Calculated properties

When the Hf-Zr-Ag compound HfZrAg (#129) is calculated with MACE-MPA-0 (machine-learned potential), the modulus of rigidity (Hill average) is 31.24 GPa, the Young's modulus (Voigt–Reuss–Hill average) is 85.05 GPa, the elastic stiffness c11 is 153.0 GPa, the elastic stiffness c12 is 81.56 GPa, the elastic stiffness c13 is 100.5 GPa and the elastic stiffness c33 is 97.32 GPa.

When CsKAgSb (P21/m) is calculated with DFT-PBEsol, the modulus of rigidity (Hill average) is 8.55 GPa, the Young's modulus (Voigt–Reuss–Hill average) is 22.12 GPa, the Poisson's ratio from the Hill-averaged bulk and shear moduli is 0.293, the longitudinal sound velocity vl (polycrystalline) is 2.525 km s⁻¹ and the transverse sound velocity vt of the polycrystalline aggregate is 1.367 km s⁻¹.

When Al4SeS3H4 (#1) is calculated with rVV10, the modulus of rigidity (Hill average) is 12.11 GPa, the Young's modulus (Voigt–Reuss–Hill average) is 29.95 GPa and the Poisson's ratio from the Hill-averaged bulk and shear moduli is 0.236.

We ran PET-OMAD-S (machine-learned potential) on BeHg5Se4Te2 (#156) and found that its modulus of rigidity (Hill average) is 9.78 GPa, its Young's modulus (Voigt–Reuss–Hill average) is 27.47 GPa, its elastic stiffness c11 is 53.75 GPa, its elastic stiffness c12 is 43.28 GPa, its elastic stiffness c13 is 38.30 GPa and its elastic stiffness c33 is 91.24 GPa.

When the calcium silver oxide CaAgO2 (#12) is calculated with BEEF-vdW, the modulus of rigidity (Hill average) is 41.87 GPa, the Young's modulus (Voigt–Reuss–Hill average) is 108.2 GPa, the max. Γ phonon freq. (computed cell) is 429.5 cm-1, the Poisson's ratio from the Hill-averaged bulk and shear moduli is 0.292, the longitudinal sound velocity vl (polycrystalline) is 5.189 km s⁻¹ and the transverse sound velocity vt of the polycrystalline aggregate is 2.810 km s⁻¹.

When the Zr-Sc-Fe-Pd compound ZrSc3Fe2Pd2 (#107) is calculated with PET-OMat-S (machine-learned potential), the modulus of rigidity (Hill average) is 45.05 GPa, the Young's modulus (Voigt–Reuss–Hill average) is 119.5 GPa, the max. Γ phonon freq. (computed cell) is 286.1 cm-1, the alloy formation enthalpy from the P4/mmm parent compounds Zr2FePd and Sc2FePd is -19.97 meV per atom, the Poisson's ratio from the Hill-averaged bulk and shear moduli is 0.326 and the longitudinal sound velocity vl (polycrystalline) is 5.059 km s⁻¹.

We ran MACE-MPA-0+D3(BJ) (machine-learned potential) on Li2InBS4 (#82) and found that its modulus of rigidity (Hill average) is 23.30 GPa, its Young's modulus (Voigt–Reuss–Hill average) is 61.50 GPa, its elastic stiffness c11 is 81.01 GPa, its elastic stiffness c12 is 35.51 GPa, its elastic stiffness c13 is 50.91 GPa and its elastic stiffness c33 is 75.92 GPa.

We ran MACE-MPA-0 (machine-learned potential) on the Hf-Zr-Cu compound HfZrCu4 (#216) and found that its modulus of rigidity (Hill average) is 34.02 GPa, its Young's modulus (Voigt–Reuss–Hill average) is 93.19 GPa, its elastic stiffness c11 is 164.8 GPa, its elastic stiffness c12 is 96.56 GPa, its elastic stiffness c44 is 33.94 GPa and its Poisson's ratio from the Hill-averaged bulk and shear moduli is 0.370.

When MgSO4 (Cmcm) (at 2.5 GPa) is calculated with DFT-r2SCAN, the modulus of rigidity (Hill average) is 63.29 GPa, the Young's modulus (Voigt–Reuss–Hill average) is 154.6 GPa, the Poisson's ratio from the Hill-averaged bulk and shear moduli is 0.221, the longitudinal sound velocity vl (polycrystalline) is 7.489 km s⁻¹ and the transverse sound velocity vt of the polycrystalline aggregate is 4.481 km s⁻¹.

When Rh2PdAl (P4/mmm) is calculated with MACE-MPA-0 (machine-learned potential), the modulus of rigidity (Hill average) is 68.96 GPa, the Young's modulus (Voigt–Reuss–Hill average) is 184.3 GPa, the elastic stiffness c11 is 237.4 GPa, the elastic stiffness c12 is 158.3 GPa, the elastic stiffness c13 is 165.5 GPa and the elastic stiffness c33 is 234.5 GPa.

When the nickel tungsten boride NiW3B4 (#8) is calculated with PET-OMat-S (machine-learned potential), the modulus of rigidity (Hill average) is 127.9 GPa, the Young's modulus (Voigt–Reuss–Hill average) is 337.8 GPa, the max. Γ phonon freq. (computed cell) is 722.4 cm-1, the Poisson's ratio from the Hill-averaged bulk and shear moduli is 0.321, the longitudinal sound velocity vl (polycrystalline) is 6.007 km s⁻¹ and the transverse sound velocity vt of the polycrystalline aggregate is 3.086 km s⁻¹.

We ran SevenNet-l3i5+D3(BJ) (machine-learned potential) on Ga2SnSi3O11 (#1) and found that its modulus of rigidity (Hill average) is 27.57 GPa, its Young's modulus (Voigt–Reuss–Hill average) is 69.23 GPa and its Poisson's ratio from the Hill-averaged bulk and shear moduli is 0.256.

When Ga2AlSb2As (#44) is calculated with PET-OMat-S (machine-learned potential), the modulus of rigidity (Hill average) is 31.35 GPa, the Young's modulus (Voigt–Reuss–Hill average) is 77.73 GPa, the Poisson's ratio from the Hill-averaged bulk and shear moduli is 0.240, the empirically estimated Vickers hardness is 4.733 GPa, the longitudinal sound velocity vl (polycrystalline) is 4.353 km s⁻¹ and the transverse sound velocity vt of the polycrystalline aggregate is 2.547 km s⁻¹.

When the Tl-Bi compound Tl4Bi (#164) is calculated with PET-OMat-S (machine-learned potential), the modulus of rigidity (Hill average) is 3.10 GPa, the Young's modulus (Voigt–Reuss–Hill average) is 8.99 GPa, the elastic stiffness c11 is 32.91 GPa, the elastic stiffness c12 is 30.54 GPa, the elastic stiffness c13 is 24.45 GPa and the elastic stiffness c33 is 43.07 GPa.

We ran PET-OMat-S (machine-learned potential) on the Mn-Ni compound Mn3Ni2 (#123) (remark: doubtful: it relaxed to a cell whose proportions differ from the given one's by over 8%) and found that its modulus of rigidity (Hill average) is 56.15 GPa, its Young's modulus (Voigt–Reuss–Hill average) is 146.4 GPa, its elastic stiffness c11 is 201.3 GPa, its elastic stiffness c12 is 40.26 GPa, its elastic stiffness c13 is 122.4 GPa and its elastic stiffness c33 is 178.1 GPa.

When Mg2Cd2S3Se (#156) is calculated with PET-OMat-S (machine-learned potential), the modulus of rigidity (Hill average) is 17.47 GPa, the Young's modulus (Voigt–Reuss–Hill average) is 47.04 GPa, the elastic stiffness c11 is 75.57 GPa, the elastic stiffness c12 is 42.22 GPa, the elastic stiffness c13 is 35.65 GPa and the elastic stiffness c33 is 80.67 GPa.